DFT results

MgO (rock salt) with 2 of Mg substituted by Ge plus 2 Mg-site vacancies in 16 formula units, most stable configuration found, fully relaxed, P4mm symmetry, pseudocubic a ≤ b ≤ c by PBEsol (remark: not checked against measurements; functionals disagree on whether it's polar; includes local shifts around the defects) → avg. Mg polar shift ∥ a 0.011 Å, average polar shift of Mg in the b direction 0.000 Å, c component of the average Mg polar displacement 0.000 Å, ionic polarisation using formal charges 4.9 μC/cm2
rock-salt MgO with 1 Nb and 3 Li on Mg sites in a 16-formula-unit supercell, lowest arrangement found, stress-free, space group Fmm2, pseudocubic axes a ≤ b ≤ c by LDA (remark: not checked against measurements; includes local shifts around the defects) → avg. Mg polar shift ∥ a 0.000 Å, average polar shift of Mg in the b direction 0.006 Å, c component of the average Mg polar displacement 0.006 Å, ionic polarisation using formal charges 1.2 μC/cm2